DFT results

r2SCAN on HSE06 geometries run on monoclinic ZrO₂, Ta at the Zr position (TaZr), charge 0, spin 1/2, about C1 symmetry, nucleus: Zr with 7 O at 2.05 to 2.28 Å, 3.44 Å from the atom with the most spin (remark: hardly checked against measurements for such a metal; the isotropic part lacks core polarization; in a test radical the isotropic part was over 25% off the all-electron value) finished: axial ⁹¹Zr hyperfine coupling b (A∥ = a + 2b) = 0.64 MHz
hybrid DFT (HSE06) run on HfZrO₄ in No. 7, W at the Hf position adjacent to Al at the Hf position (WHf–AlHf), polar orthorhombic phase, Hf and Zr in alternate (001) planes, charge 0, spin 1/2, about C1 symmetry, nucleus: Zr with 7 O at 2.01 to 2.35 Å, 3.46 Å from the atom with the most spin (remark: hardly checked against measurements for such a metal; the isotropic part lacks core polarization) finished: axial ⁹¹Zr hyperfine coupling b (A∥ = a + 2b) = 0.43 MHz